DFT results

Calculations on tetragonal Au2ZnGeTe4 (space group I-4, no. 82) (cell parameters taken from Ag2ZnGeTe4) with HSE06 (remark: doubtful: the k-points may have missed a band edge, or a crossing of bands) yield a computed lowest direct band-gap energy E_dir of 0.162 eV. With optPBE-vdW, we obtain for trigonal Co2AlSi2 (space group P-3m1, no. 164) a cell volume per atom of 13 Å³/atom.